Calculated properties

1T-PtTe2(0001)/hexagonal MoSe2(0001) interface / r²SCAN+rVV10 / closest atomic contact across the interface 3.58 Å / interface dipole potential -0.06 eV
Au5Sn on AlGaN2(0001) / r²SCAN with HSE06 band edges (remark: this method failed its lab check) / electron barrier height 1.60 eV / hole barrier height 2.58 eV
cementite-type Cr3C(010)/hexagonal perovskite Ba5Nb4O15(0001) interface / r²SCAN+rVV10 (remark: this method failed a lab check: work of separation) / work per unit area to separate the interface into two free surfaces 1.80 J/m2
chalcopyrite MgGeAs2(110)/tetragonal MgSiAs2(110) heterojunction / r²SCAN+rVV10 with dielectric-dependent hybrid r²SCAN band edges (remark: not checked against measurements) / valence band offset (MgGeAs2 relative to MgSiAs2) 0.23 eV / conduction band offset (MgGeAs2 relative to MgSiAs2) -0.06 eV
P63/mmc Zr(0001) on R-3m MgAl2Se4(0001) / r²SCAN+rVV10 / closest atomic contact across the interface 2.70 Å / interface dipole potential 0.84 eV
Al in place of Ge at the interface of GeO2 on Ge(111), 1.79×10¹⁴ per cm² / hybrid DFT (HSE06) (remark: a nearly equal site gives another shift; includes band bending; an idealized interface; this method failed its lab check) / ΔV_dopant (electron energy, GeO2 − Ge) 1.53 eV
LaIr5/ZnO(0001) interface / r²SCAN with HSE06 band edges (remark: this method failed its lab check) / electron barrier height -0.27 eV / hole barrier height 2.77 eV
cubic TiN(100)/α-CdP2(100) interface / r²SCAN+rVV10 / closest atomic contact across the interface 2.46 Å / interface dipole potential -0.80 eV
monolayer BiOI on In(001) / r²SCAN+rVV10 / energy per unit area to separate the interface into unrelaxed slabs 0.315 J/m2 / interlayer distance 3.509 Å / contact work function 3.942 eV / sheet-induced vacuum level shift 0.381 eV
tetragonal InGaSb2(100) [zincblende (110)]/hexagonal SrCuAs(10-10) interface / r²SCAN+rVV10 / work per unit area to separate the interface into two free surfaces 0.81 J/m2 / closest atomic contact across the interface 2.55 Å / interface dipole potential 0.80 eV
V3Si on Si(111), with segregated Ag / r²SCAN with HSE06 band edges (remark: this method failed its lab check) / electron barrier height 0.33 eV / hole barrier height 0.79 eV
Sn(100)/HfO2(001) (tetragonal zirconia structure) stack / r²SCAN+rVV10 with HSE06 band edges / electron barrier height 1.62 eV